According to RPBE//rev-vdW-DF2, CH$_{3}$C(C)CH$_{3}$* on Ru(0001) (remark: the same calculation in rev-vdW-DF2 missed its lab check) has a formation energy referenced to gas-phase CH$_{4}$ and H$_{2}$ of 3.62 eV.

According to r2SCAN+rVV10//rev-vdW-DF2, the reaction 3 Ir(CH2CHCH2)3(g) + 10 SiH3Cl(g) → Ir3Si5(s) + 9 CH3CHCH2(g) + 5 SiCl2(g) + 21/2 H2(g) (remark: this method missed its lab check, putting depositions too far uphill) has an electronic energy of reaction of -4.79 eV, a reaction free energy at 200 °C with each gas at 1 bar of -12.85 eV, a reaction free energy at 300 °C with each gas at 1 bar of -14.51 eV and a reaction free energy at 400 °C with each gas at 1 bar of -16.16 eV.

At the r2SCAN+SOC level, LaRu$_{3}$B$_{2}$ (P6/mmm) (structure optimized with r2SCAN) shows a ballistic conductance per unit area across the (0001) plane of 0.722 ×10¹⁵ S/m², a ballistic conductance per unit area across the (10-10) plane of 0.614 ×10¹⁵ S/m², a ballistic conductance per unit area across the (11-20) plane of 0.612 ×10¹⁵ S/m² and a ballistic conductance per unit area across the (10-11) plane of 0.731 ×10¹⁵ S/m².

According to PBEsol, interstitial H at the metastable form of the coincidence interface of IrAl(110) with O-terminated α-quartz SiO2(0001) (one impurity atom per 1.27 nm², near-coincidence match of 10:6 surface cells, in-plane rotation 0°, misfit accommodated by straining SiO$_{2}$ 1.4% and -0.6%) (remark: the same calculation in r2SCAN missed its lab check; an idealized interface, with no sites tried inside the SiO2; the partner has distorted; the clean interface may be only metastable; the conductor would break within itself first; the fracture surfaces are metastable; the bare oxygen-rich face may have a lower form) has a ΔW$_{sep}$ per solute atom (Rice-Wang), solute on the IrAl fracture surface, negative for embrittlement of 0.25 eV.

According to rev-vdW-DF2//r2SCAN+rVV10, the etch step (*O)3SiF + HF(g) + H2O(g) → (*O)2SiF2 + *OH + H2O(g) (HF breaking the Si-O back bond, with H2O as the proton's relay) on a-SiO$_{2}$ with a free-OH surface coverage of 1.4 groups/nm² (at the Si atom initially bonded to one F (1.58 Å) and three O (1.62, 1.64, 1.66 Å), 1.66 Å bond cleaved, 1.45 nm² surface cell) (remark: not checked against measurements; one patch of a glass that a learned potential made; one site of one small amorphous model; other bonds change too; the surface is metastable, as it has a lower form) has an E(separated products) − E(separated reactants) of -1.63 eV and a desorption energy E$_{des}$ of the volatile product of 0.49 eV.

According to HSE06 on r2SCAN geometries, Ti on Si's site at the C core of the basal 90° Shockley partial in SiC (P63mc) (4H polytype, Burgers vector 1/3⟨1-100⟩, line along ⟨11-20⟩, glide plane (0001), core structure: glide set, with the double-period reconstruction, one defect per 12.3 Å of line) (remark: the same calculation in r2SCAN missed its lab check in Si) has a defect–dislocation binding energy for q = 0, positive for attraction of 0.75 eV.

At the r²SCAN level, Si hopping between interstitial positions in rutile germanium(IV) oxide (P4$_{2}$/mnm) (path: the lowest for long-range travel along one line, charge +4) (remark: not checked against measurements) shows a diffusion energy barrier of 0.82 eV, a migration volume (positive if pressure raises the barrier) of -0.6 Å^3, a ∂E$_{m}$/∂ε$_{biax}$ in the (001) plane, tensile strain positive of 29 meV/% and a slope of the hopping barrier versus tensile strain for uniaxial loading along [100] of 8 meV/%.

According to PBEsol ΔSCF on r2SCAN+rVV10 geometries, an O atom (in C12H27HfO3; bonded to C and Hf; accepting an H bond from O; O-C 1.42 Å, O-Hf 2.00 Å; one of 2 alike) of the adsorbed product of the step O-H* + Hf(OtBu)4 → O-Hf(OtBu)3* + tBuOH on hydroxylated α-Al2O3(0001), with 15.3 bridging OH per nm² (coverage 0.73 per nm²) (remark: its lab check passed, but had no case like this; the product may have lower forms) has an O 1s binding energy (referenced to the vacuum level of the adsorbate-free surface, calibrated to one measured line) of 534.91 eV and an O 1s BE shift from the substrate signal of 0.57 eV.

According to r2SCAN on HSE06 geometries, As on O's site in wurtzite ZnO (P63mc) (charge +1, spin 1, about C1 symmetry, nucleus: O with 4 Zn at 1.94 to 1.99 Å, 3.3 Å from the atom with the most spin) has an eQV_zz/h at the ¹⁷O nucleus of -0.73 MHz and a net unpaired spin inside the atomic Voronoi polyhedron of 0.068 electrons.

According to r²SCAN, an O atom (bonded to 1 In and 3 Zn; to 1 In and 2 Zn without the defect; 3.13 Å from the defect) at an O vacancy holding one H (charge -1; as H on metal; the missing O was bonded to 4 Zn; nearest metals Zn at 1.3 Å, Zn at 1.7 Å, Zn at 1.7 Å, Zn at 2.8 Å and In at 3.3 Å) in amorphous ternary oxide containing indium and zinc in a mole ratio of 1 to 3 (remark: not checked against measurements; a learned potential made the glass; it may ionize in a larger cell; metals trap two of the electrons, and in HSE06 such forms are almost never as stable as charge +1; includes a lasting rearrangement of the glass; without the cell's charged background, about 0.2 eV higher per unit of positive charge; with the core hole its sign may differ) has an initial-state O 1s core-level shift (CLS) from the mean O binding energy in the defect-free film of 0.05 eV and an initial-state O 1s core-level binding energy shift relative to the same atom in the defect-free structure of 0.31 eV.

At the rev-vdW-DF2 with HSE06 band edges level, Gd substituting for Cu in cuprite red copper oxide (using elemental reference phases for the atomic chemical potentials) (remark: not converged with the cell's size; the guest's 4f shell is frozen; not checked against measurements) shows a defect formation energy at mid-gap of -2.82 eV and a favored charge state for the Fermi level at the gap center of 2 e.

According to r2SCAN+rVV10, the reaction [C5H7O2]* + WCl5 → Cl* + [C5H7O2]WCl4* at a full inhibitor layer of acetylacetone (enol) (bound by Hacac → C5H7O2* + ½ H2; 3.4 per nm²) on pristine TiN(100) (1.78 nm² of surface per supercell) (remark: not checked against measurements) has a transition-state energy relative to the separated reactants of 0.26 eV.

At the LAK on r2SCAN geometries level, an O atom (bonded to 1 In, 1 Ga and 2 Zn; to 1 In, 1 Ga and 1 Zn without the defect; 3.34 Å from the defect) at an O vacancy (charge 0; the missing O was bonded to 2 In and 1 Ga; nearest metals In at 1.5 Å, Ga at 1.7 Å, In at 2.5 Å, Zn at 3.2 Å and In at 3.5 Å) in low-density non-crystalline InGaZnO$_{4}$ (mass density 5.53 g/cm³) (remark: such values missed their lab check; a learned potential made the glass; the sign means little, as η is near 1) shows a NQCC C_Q for ¹⁷O of -2.43 MHz.

According to r2SCAN+rVV10, the clean Al(111) surface after uptake of 29.0 H atoms/nm² (periodic surface cell, 0.83 nm² in area) (remark: a rebuilt layer, which a real surface needn't reach; from a provisional projection) has a pre-modification mean ICOHP of the Al-Al back bonds that survive, at surface Al that becomes bonded to 1 added H of -1.82 eV and a final-state average ICOHP of the unbroken back bonds to Al of surface Al atoms having 1 added H neighbors of -1.86 eV.

At the B2GP-PLYP-D3(BJ)//ωB97X-D3(BJ) level, the gas-phase dissociative electron attachment e⁻ + SnF4(SMe2) → SnF3(SMe2) + F⁻ (remark: not checked against measurements) shows a 0 K thermochemical threshold energy of 1.29 eV.

At the r2SCAN-D4//PBE0-D3(BJ) level, the gas-phase reaction Ag(NMe2) → AgH + MeN=CH2 (remark: not checked against measurements) shows a reaction enthalpy change, ΔH$_{rxn}$ (298 K) of 43.1 kJ mol⁻¹.

At the r²SCAN level, O substituting for C in B1 titanium(IV) carbide (remark: not checked against measurements) shows a relaxation volume of -0.8 Å^3, a slope of the defect formation energy versus biaxial strain in the (001) plane (tensile positive) of 20 meV/% and a strain derivative of the defect formation energy under uniaxial tension along [100] of 8 meV/%.

At the HSE06//r2SCAN+rVV10 level, the reaction O(g) → O(surface) on O adsorbed on clean diamond C(100)-2×1 with unbuckled dimers, 23.7 atoms/nm² (periodic surface cell, 1.01 nm² in area) (remark: r2SCAN+rVV10 missed its lab check on metals; a rebuilt layer, which a real surface needn't reach; r2SCAN+rVV10's magnetism here may be an artefact) shows an average reaction energy from zero to this coverage of -5.16 eV.

At the r2SCAN-D4/SMD//B3LYP-D4 level, the aqueous cleavage of the Si-N bond of Si(OPO(OH)2)(OH)2-NHSiH3 (a cluster model of nitride in phosphoric acid) by acid hydrolysis with H3O⁺ (3 added explicit waters, c(etchant) = 1 mol/L, along the associative path) (remark: this method missed its lab check) shows a G(reactant complex) − G(separated reactants) at 25 °C of 5.3 kJ mol⁻¹, a Gibbs energy of activation Δ‡G for TS1 measured from the isolated reactants (formation of the Si-O bond, 25 °C) of 18.9 kJ mol⁻¹, a ΔG for forming the first intermediate, an adduct, from the separate reactants at 25 °C of -2.1 kJ mol⁻¹, a ΔG of TS2 vs. separated reactants (H transfer, 25 °C) of -1.6 kJ mol⁻¹, a relative Gibbs energy of the adduct INT2 (25 °C, separated reactants as zero) of -7.5 kJ mol⁻¹ and a Gibbs free energy of TS3 (Si-N bond cleavage) relative to the separated reactants at 25 °C of 10.0 kJ mol⁻¹.

At the ωB97M-V//ωB97X-D3(BJ) level, the fragmentation pathway [AsOCl$_{2}$]⁺ → AsOCl + [Cl]⁺ (gas phase) (remark: not checked against measurements) shows a ΔE$_{diss}$(0 K) of 4.62 eV.

According to detailed balance with unit sticking on RPBE//rev-vdW-DF2, Ir(MeCp)(chd) adsorbed on Ir(211) (chd: 1,3-cyclohexadiene) (remark: the same calculation in rev-vdW-DF2 missed its lab check on binding energies; some starts fell apart, so it may be short-lived) has a log10 of the thermal desorption rate constant k$_{des}$ in s⁻¹ at 200 °C of -1.6, a log10 of the thermal desorption rate constant k$_{des}$ in s⁻¹ at 300 °C of 2.1 and a log10 of the thermal desorption rate constant k$_{des}$ in s⁻¹ at 400 °C of 4.7.

At the ωB97X-D3(BJ) level, gaseous FeF2(CO)⁺ (sextet, cation of: carbonyldifluoroiron) shows a Fe–F distance (center to ligand) of 1.707 Å, a d(Fe–C) of 2.223 Å, a C-Fe-F bond angle (min.) of 113 deg, a widest angle at iron between Fe–C and Fe–F bonds of 114 deg and a θ(F–Fe–F) of 133 deg.

At the r2SCAN+SOC level, Y$_{2}$CuGe$_{6}$ (Amm2) (relaxed using the r2SCAN functional, b the shortest axis and c the longest) shows a ballistic conductance per unit area across the (111) plane of 0.314 ×10¹⁵ S/m².

According to PBEsol, the Σ29 (520)[001] symmetric tilt grain boundary in CsCl-type IrAl (remark: not checked against measurements) has an E$_{GB}$ of 1.468 J/m2.